First-principles data

formula	space group	method	result
Y2Ir3Al9	Cmcm	r2SCAN	nearest neighbours (Ir–Al) 2.55 Å; nearest neighbours (Y–Al) 3.04 Å
CsMgScS3	Cmcm	r2SCAN+rVV10	nearest neighbours (Mg–S) 2.37 Å; nearest neighbours (Sc–S) 2.63 Å; nearest neighbours (Cs–S) 3.48 Å
LaCo4Ga6	P-6m2	r2SCAN	nearest neighbours (Co–Co) 2.37 Å; nearest neighbours (Co–Ga) 2.37 Å; nearest neighbours (La–Ga) 3.15 Å
Mn3Cr2Ti(PO4)6	P1	r2SCAN+U	nearest neighbours (P–O) 1.49 Å; nearest neighbours (Ti–O) 1.84 Å; nearest neighbours (Mn–O) 1.87 Å; nearest neighbours (Cr–O) 1.97 Å
Ba3Au3Zn8	C2/m	r2SCAN	nearest neighbours (Au–Zn) 2.58 Å; nearest neighbours (Zn–Zn) 2.62 Å; nearest neighbours (Ba–Zn) 3.21 Å
MnNiRh3	Pnma	r2SCAN	nearest neighbours (Ni–Rh) 2.56 Å; nearest neighbours (Mn–Rh) 2.60 Å
Ca2Ir12Si7	P-6	r2SCAN	nearest neighbours (Ir–Si) 2.28 Å; nearest neighbours (Ca–Si) 3.00 Å
Cu3InS4	Pmn2_1	r2SCAN	nearest neighbours (Cu–S) 2.25 Å; nearest neighbours (In–S) 2.48 Å
Ca5Sn	Cmmm	r2SCAN	nearest neighbours (Ca–Sn) 3.44 Å; nearest neighbours (Ca–Ca) 3.53 Å
Rb2EuCl4	I4/mmm	r2SCAN+rVV10	nearest neighbours (Eu–Cl) 2.75 Å; nearest neighbours (Rb–Cl) 3.15 Å
AgHgPO4	Fdd2	r2SCAN	nearest neighbours (P–O) 1.53 Å; nearest neighbours (Hg–O) 2.15 Å; nearest neighbours (Ag–O) 2.21 Å
ZrRu2IrB	P4/mmm	r2SCAN	nearest neighbours (Ir–B) 2.04 Å; nearest neighbours (Ru–B) 2.06 Å; nearest neighbours (Zr–Ru) 2.90 Å
KSr2TaO5	Immm	r2SCAN	nearest neighbours (Ta–O) 2.00 Å; nearest neighbours (Sr–O) 2.45 Å; nearest neighbours (K–O) 3.03 Å
TlCrBr3	Pm-3m	r2SCAN+U+rVV10	nearest neighbours (Cr–Br) 2.60 Å; nearest neighbours (Tl–Br) 3.68 Å
Sb3Br2F16	C2/c	r2SCAN+rVV10	nearest neighbours (Sb–F) 1.86 Å; nearest neighbours (Br–Br) 2.21 Å
Bi6FeNb3O18	P1	r2SCAN+U	nearest neighbours (Nb–O) 1.83 Å; nearest neighbours (Fe–O) 1.88 Å; nearest neighbours (Bi–O) 2.15 Å